Compound, Symmetry, Theory, Result
FrAsCl6, C2/c, r²SCAN+rVV10, average QTAIM charge of Fr 0.90 e; average QTAIM charge of As 1.86 e; average QTAIM charge of Cl -0.46 e
Ca5Mg4Zn, P4/mmm, r2SCAN meta-GGA, average QTAIM charge of Ca 1.22 e; average QTAIM charge of Mg -1.13 e; average QTAIM charge of Zn -1.56 e